The Sb(Ge)–v(O) center in rutile GeO2 (charge +1, atom: O with 2 Ge at 1.86 Å and 1 Sb at 2.03 Å, 2.0 Å from the defect) was studied in r2SCAN ΔSCF (remark: such values missed their lab check), where its O 1s core-level shift relative to the perfect crystal equals 0.23 eV, its initial-state component of the oxygen 1s XPS chemical shift, referenced to the defect-free host equals 0.36 eV and its final-state contribution to the O 1s core-level shift relative to the perfect crystal equals -0.13 eV.